First-principles data

* Ga4GeSb2Se (space group I-4): r2SCAN+rVV10 bulk elastic modulus 58 GPa